With HSE06, we obtain for CeLa3Tl4Se8 [R-3m] a calculated energy band gap of 2.03 eV. With r²SCAN, we obtain for Bi2Ti8Sb [C2/m] a ħω_p of 1.26 eV, a root-mean-square Fermi velocity of 1.65 ×10⁵ m/s, an electrical resistivity times electron MFP of 56.1 ×10⁻¹⁶ Ω m², a lowest free-carrier plasma energy of 0.96 eV, a largest intraband plasma frequency of 1.63 eV and a ρλ along the most favorable axis of 37.5 ×10⁻¹⁶ Ω m². With r²SCAN, we obtain for PtTi10Sb5 [I422] an elastic modulus c11 of 245 GPa, an elastic modulus c12 of 104 GPa, an elastic modulus c13 of 69.2 GPa, an elastic modulus c33 of 234 GPa, an elastic modulus c44 of 50.8 GPa and an elastic modulus c66 of 86.9 GPa. With r²SCAN, we obtain for In5Ti3 [Pmmm] a net spin moment of 0.00 μB per atom. Calculations on Ga5InAc3O14 [P321] with r²SCAN yield a DOS at EF with SOC of 0.44 per eV per atom. Calculations on Al3Ir2NiTi2Zr [Amm2] with r²SCAN yield an elastic modulus c11 of 248 GPa, an elastic modulus c12 of 124 GPa, an elastic modulus c13 of 124 GPa, an elastic modulus c22 of 301 GPa, an elastic modulus c23 of 127 GPa and an elastic modulus c33 of 292 GPa. With r²SCAN, we obtain for Be3Au4 [I4/mmm] a shortest Au–Be distance of 2.41 angstrom. Calculations on VLi7As4 [C2/c] with r²SCAN yield a shortest V–As distance of 2.36 angstrom and a shortest Li–As distance of 2.53 angstrom. With r²SCAN, we obtain for Mg23Y6As [Fm-3m] a wavelength of the reflectance dip of 690 nm and a dip reflectance of 63 %. Calculations on TlCu2Br8 [P-1] with r2SCAN+rVV10 yield a number of electrons in occupied 6s states per Tl atom of 1.2, an occupied Tl 6s band center relative to the valence band maximum of -6.28 eV, a number of electrons in occupied 6p states per Tl atom of 1.4, a number of electrons in occupied 3d states per Cu atom of 9.5, an occupied Cu 3d band center relative to the valence band maximum of -2.32 eV and a number of electrons in occupied 4p states per Br atom of 5.3. Calculations on BaZn(CO3)F2 [P63/m] with r²SCAN yield a magnitude of e²qQ/h at the O site of 7.22 MHz, a position of the highest-frequency peak in the oxygen NQR spectrum of 2.05 MHz, an electric field gradient Vzz at F of 4.79 ×10²¹ V/m² and an asymmetry parameter of the electric field gradient at F of 0.00. Calculations on SnAuCu2Se4 [I-42m] with r²SCAN yield an electric field gradient Vzz at Se of 21.6 ×10²¹ V/m² and an asymmetry parameter of the electric field gradient at Se of 0.41. Calculations on Ca2AuIn [P4/mmm] with r²SCAN yield a number of electrons in occupied 5d states per Au atom of 9.8, an Au 5d-band center vs. EF (occupied states) of -4.62 eV, a number of electrons in occupied 5s states per In atom of 1.5, an In 5s-band center vs. EF (occupied states) of -5.12 eV, a number of electrons in occupied 5p states per In atom of 2.8 and an In 5p-band center vs. EF (occupied states) of -1.46 eV. With r²SCAN, we obtain for CrYbSb3 [Pbcm] a max. atomic-sphere spin moment ms of 3.20 μB and an energy change from the most favourable altermagnetic order to the most favourable competing order of -0.5 meV per magnetic atom. Calculations on IrAsP [P21/c] with r²SCAN yield an avg. Bader vol. (Ir) of 17.3 Å^3, an avg. Bader vol. (As) of 17.0 Å^3 and an avg. Bader vol. (P) of 15.1 Å^3. Calculations on ordered Zr0.5Ti0.5Au2 [P4/mmm] with r²SCAN (remark: metallic, and in good metals electrons carry most of the heat) yield a Pugh's ratio B/G of 3.76, a P-wave velocity VP of 3.87 km s⁻¹, a shear sound velocity of 1.71 km s⁻¹, a mean sound velocity vm of 1.93 km s⁻¹, a Debye temp. of 220 K and a lower limit of lattice thermal conductivity of 0.59 W/mK. Calculations on Au2Ag9Cu [P-1] with r²SCAN yield a number of electrons in occupied 3d states per Cu atom of 9.8, a Cu 3d-band center vs. EF (occupied states) of -2.35 eV, a number of electrons in occupied 4d states per Ag atom of 9.9, an Ag 4d-band center vs. EF (occupied states) of -4.78 eV, a number of electrons in occupied 5d states per Au atom of 9.8 and an Au 5d-band center vs. EF (occupied states) of -4.41 eV. With r2SCAN+rVV10 shifted to the HSE06 gap, we obtain for C5H6N3NaO7 [P21/m] a refractive index for 589 nm light polarised at an angle of 30° to the a-axis of 1.47, a principal refractive index at 589 nm (axis inclined 16° to c) of 2.02 and a b-axis refractive index at 589 nm of 2.06. With r²SCAN, we obtain for the 121Sb Mössbauer spectrum of Rh2SbAs [Pmc21] a Sb IS vs. InSb of 0.97 mm/s, a Sb quadrupole coupling constant of 5.19 mm/s, an electric field gradient Vzz at Sb of -11.8 ×10²¹ V/m² and an asymmetry parameter of the electric field gradient at Sb of 0.95. Calculations on C26H22CuN8O12 [P-1] with HSE06 yield a calculated energy band gap of 4.12 eV. Calculations on Cs12O3Cl5 [P-62m] with r2SCAN+rVV10 yield a formation energy per atom of -1.69 eV atom⁻¹. With r²SCAN, we obtain for MgRuO4 [P2/c] an electron effective mass at 38° from the a axis of 2.3 m0, an electron effective mass me* at 38° from the (001) normal of 4.4 m0 and an electron effective mass along b of 4.6 m0. Calculations on ordered HfAs0.75P0.25 [P-3m1] with r²SCAN yield a number of electrons in occupied 3p states per P atom of 3.7 and a P 3p-band center vs. EF (occupied states) of -4.65 eV. Calculations on Sn8RhSr2 [P4/mmm] with r²SCAN (remark: metallic, and in good metals electrons carry most of the heat) yield a Pugh's ratio B/G of 1.85, a P-wave velocity VP of 3.71 km s⁻¹, a shear sound velocity of 2.08 km s⁻¹, a mean sound velocity vm of 2.31 km s⁻¹, a Debye temp. of 232 K and a lower limit of lattice thermal conductivity of 0.50 W/mK.